Compound, Space group, System, Method, Remark, Result
Au5 Cu4, -, "(001)-oriented film, ~7 Å thick, outermost Au replaced by Li", HSE06, doubtful, work function 3.3 eV
Hg1 Se2 Zn1, #122, "(110) surface plane, d_slab = 10.4 Å", LDA, doubtful: it includes the strain energy of another functional's geometry, surface energy σ 0.4 J/m2
TiTa3Mo4, P4/mmm, -, r2SCAN+SOC, -, density of states N(E) averaged over approximately E_F ± 0.4 eV 0.987 states/eV per atom
Au3 Co2 Ti3, #189, -, EAM (force field), -, "elastic stiffness constant C44 44.52 GPa; ν_VRH 0.378; longitudinal wave velocity of the polycrystalline aggregate 4.010 km s⁻¹; speed of sound (shear waves, polycrystal) 1.778 km s⁻¹; elastic Debye temperature θ_D 235.9 K"